DFT results

With r²SCAN, we obtain for Sc2Ag3Ga2 (Cmmm) a maximum ρλ over the transport axes of 19.5 ×10⁻¹⁶ Ω m².

Calculations on Mg2Pd4SnBi (R-3m) with r²SCAN yield a closest Pd–Sn contact distance of 2.71 Å, a closest Mg–Pd contact distance of 2.74 Å and a closest Pd–Bi contact distance of 2.88 Å.

Calculations on In2AgY2 (Amm2, no. 38) with r²SCAN yield a CIELAB lightness L* of 74, a colour parameter a* of 3, a CIELAB b* (+ yellow, − blue) of 2 and a colour coordinate C* (CIELAB) of 3.

Calculations on CrCo5O12 (P-1, no. 2) with r2SCAN+U+rVV10 yield a largest on-site spin moment (sphere-integrated) of 1.64 Bohr magnetons.

With r2SCAN+rVV10, we obtain for PaAuCsS3 (Cmcm, no. 63) a mean Bader charge on cesium atoms of 0.82 e, a mean Bader charge on gold atoms of -0.02 e, a mean Bader charge on protactinium atoms of 2.20 e and a mean Bader charge on sulfur atoms of -1.00 e.

With r²SCAN, we obtain for Pd8ScSb2 (C2/m, no. 12) a principal EFG component V_zz at the Sc site of -1.38 ×10²¹ V/m², a η of the EFG at Sc of 0.63, a magnitude of C_Q(Sc) of 7.36 MHz, a position of the highest-frequency peak in the scandium NQR spectrum of 1.51 MHz, a principal EFG component V_zz at the Sb site of -8.65 ×10²¹ V/m² and a η of the EFG at Sb of 0.48.

With r2SCAN+U, we obtain for NiCrP2O8 (P2_1/m, no. 11) an effective mass of holes in the c direction of 3.2 m_0 and a hole effective mass along a of 5.3 m_0.

Calculations on CuPd3Am4 (Pmm2, no. 25) with r²SCAN yield a magnetization M of 3.54 μB/atom.

With r²SCAN, we obtain for SnPt4Ba2Sb3 (P-4m2, no. 115) an ε′(633 nm) of -3.4 and an optical dielectric constant (imaginary part, 633 nm) of 15.

With r2SCAN+rVV10 shifted to the HSE06 gap, we obtain for C16H12N2O5Zn (P21) a b-axis refractive index at 589 nm of 1.67, a refractive index at 589 nm at 31° to the c axis of 1.93 and a refractive index at 589 nm in a direction 28° from the a axis of 2.13.

Calculations on Au2CoSc8 (C2/m, no. 12) with r²SCAN yield a DOS at the Fermi level (SOC included) of 0.50 per eV per atom.

Calculations on RhNiGe2 (Pmn2_1, no. 31) with r²SCAN yield a mean Bader charge on nickel atoms of -0.08 e, a mean Bader charge on rhodium atoms of -0.52 e and a mean Bader charge on germanium atoms of 0.30 e.